NaNO2 (Imm2), -1.6% uniaxial strain along [001] by PBEsol → static permittivity 5; vs expt.: unstrained NaNO2 (Imm2): static permittivity 8
In4Te2SeS (P3m1), -4.5% biaxial strain in the (0001) plane, other dimensions held by SevenNet-l3i5+D3(BJ) (machine-learned potential) → energy relative to the unstrained cell 32.91 meV/atom, mean in-plane stress, positive in tension -3.952 GPa
tin germanide (SnGe3) (P-4m2), -1% biaxial strain in the (110) plane by GFN1-xTB (tight binding) → energy relative to the unstrained cell 1.564 meV/atom, mean in-plane stress, positive in tension -0.965 GPa
Sn3Si4Ge7 (R3m), R3m order with 29% unlike pairs by MACE-MPA-0 (machine-learned potential) → lowest optical phonon at the zone centre (negative if imaginary) 29.48 cm⁻¹